| Formula | Space group | Case | Method | Remark | Isotropic component of the aluminum-27 hyperfine interaction [MHz] | Axial part b of the aluminum-27 hyperfine interaction (A∥ = A_iso + 2b) [MHz] |
|---|---|---|---|---|---|---|
| α-Al2O3 | R-3c | Cr on Al's site, charge -2, spin 5/2, about C3 symmetry, nucleus: Al with 6 O at 1.78 to 2.00 Å, 3.85 Å from the atom with the most spin, mean of 3 alike | DD-PBE0 on HSE06 geometries | the isotropic part lacks core polarization | 1.18 | 0.34 |
| AlN (aluminum nitride) | - | Zn-on-Al substitution, charge 0, spin 1/2, about C3v symmetry, nucleus: Al with 4 N at 1.87 to 1.90 Å, 1.9 Å from the atom with the most spin, mean of 3 alike | PBEsol on HSE06 geometries | the isotropic part lacks core polarization | -15.8 | 0.62 |